Relaxed structures from a DFT study of the aqueous oxidation of the Si-H bond of SiH2(SiH3)-H (a cluster model of silicon) by H2O2 with NH3; 3 further explicit waters, its parts already together

They can include metastable forms and fragments. Learned potentials proposed many of the starting structures.

The reactants' complex (17 H, 1 N, 5 O and 2 Si atoms, singlet), relaxed in B3LYP-D4 in a continuum of water:
25
pbc="F F F"
Si 2.077 -1.905 -0.17
Si -0.252 -2.188 -0.264
H -0.576 -3.374 -1.101
O -0.229 2.881 -0.05
O 0.79 1.881 0.157
N 1.177 1.054 -2.335
O 0.17 0.607 2.495
O -2.502 1.442 -0.158
O -2.467 0.037 2.185
H 2.44 -0.731 0.663
H 2.629 -1.707 -1.536
H 2.709 -3.115 0.42
H -0.909 -0.999 -0.862
H -0.808 -2.409 1.096
H -1.073 2.345 -0.074
H 1.144 1.86 -2.964
H 2.073 0.591 -2.501
H 0.963 1.523 -0.797
H 0.448 0.408 -2.648
H 0.78 -0.13 2.646
H 0.439 0.994 1.625
H -2.547 0.892 0.667
H -2.402 0.798 -0.876
H -2.576 -0.914 2.032
H -1.497 0.159 2.35

The products' complex (17 H, 1 N, 5 O and 2 Si atoms, singlet), relaxed in B3LYP-D4 in a continuum of water:
25
pbc="F F F"
Si 1.986 0.422 -2.691
Si 0.091 1.543 -1.842
H 2.32 1.488 1.213
O 1.539 1.023 1.549
O -0.279 0.993 -0.366
N -0.463 -1.65 0.19
O 1.876 -1.663 1.878
O -2.91 -1.322 1.679
O -2.593 1.259 0.842
H 1.757 -1.05 -2.747
H 3.178 0.643 -1.823
H 2.352 0.867 -4.067
H -1.026 1.356 -2.823
H 0.389 3.011 -1.858
H 0.867 1.056 0.8
H -3.736 -1.661 1.301
H -0.457 -2.276 -0.62
H -1.355 -1.752 0.714
H -0.383 -0.633 -0.119
H 1.733 -1.875 2.813
H 1.828 -0.673 1.827
H -1.701 1.215 0.374
H -2.877 -0.366 1.414
H -2.477 1.904 1.555
H 0.343 -1.861 0.81

An intermediate (17 H, 1 N, 5 O and 2 Si atoms, singlet), relaxed in B3LYP-D4 in a continuum of water:
25
pbc="F F F"
Si 2.078 -2.265 1.219
Si 2.629 -0.199 0.24
H 2.265 1.069 0.95
O 0.418 -0.932 -1.437
O 0.759 0.054 -0.422
N -1.205 0.011 1.436
O -2.593 1.714 -0.417
O -0.135 2.397 -1.329
O -2.325 -0.77 -1.575
H 2.463 -2.254 2.662
H 2.863 -3.376 0.601
H 0.644 -2.675 1.171
H 3.045 -0.182 -1.194
H 4.079 -0.262 0.804
H -0.572 -0.871 -1.475
H -0.886 0.353 2.348
H -1.907 0.661 1.039
H -1.622 -0.918 1.554
H -0.388 -0.032 0.748
H -1.756 2.12 -0.765
H -3.298 2.363 -0.557
H 0.277 1.545 -1.001
H 0.327 3.102 -0.852
H -2.551 0.134 -1.249
H -2.611 -0.786 -2.501
